Computed values

| compound | system | functional | remark | In 1s XPS binding energy shift (initial-state approximation) referenced to the mean of all In sites in the defect-free film [eV] | initial-state In 1s core-level shift (CLS) from the same atom's binding energy in the pristine structure [eV] |
|---|---|---|---|---|---|
| InGaZnO₄ (amorphous, low density, 5.24 g/cm³) | In atom (bonded to 4 O; 1.81 Å from the defect) at an O vacancy (charge +2; the missing O was bonded to 1 In, 1 Ga and 1 Zn; nearest metals In at 1.8 Å, Zn at 2.1 Å, Ga at 2.5 Å, Zn at 2.8 Å and Zn at 3.1 Å) | r²SCAN | not checked against measurements; a learned potential made the glass; includes a lasting rearrangement of the glass; without the cell's charged background, about 0.2 eV higher per unit of positive charge; with the core hole its sign may differ | 0.69 | 0.52 |
| amorphous indium zinc oxide with an atomic In:Zn ratio of 1:1 | In atom (bonded to 5 O; 3.46 Å from the defect) at an O vacancy holding one H (charge +1; as H on metal; the missing O was bonded to 3 In and 1 Zn; nearest metals Zn at 2.0 Å, In at 2.2 Å, In at 2.2 Å, In at 2.7 Å and Zn at 3.3 Å) | r²SCAN | not checked against measurements; a learned potential made the glass; without the cell's charged background, about 0.2 eV higher per unit of positive charge; with the core hole its sign may differ | 0.36 | 0.04 |